DFT results

DFT (r2SCAN) predicts that Pd6Au3Sb in P21/m has a Vzz(Sb) of -8.26 ×10²¹ V/m², an EFG asymmetry parameter η at the Sb site of 0.97, a Sb quadrupolar coupling magnitude of 109 MHz and a highest NQR transition frequency for Sb of 28.8 MHz.
DFT (r2SCAN) predicts that PdRuO4 in Cmmm has a n(Pd 4d) per atom summed over filled states of 7.9, an occupied Pd 4d band centre relative to EF of -4.44 eV, a n(Ru 4d) per atom summed over filled states of 5.8, an occupied Ru 4d band centre relative to EF of -3.65 eV, a n(O 2p) per atom summed over filled states of 4.8 and an occupied O 2p band centre relative to EF of -4.43 eV.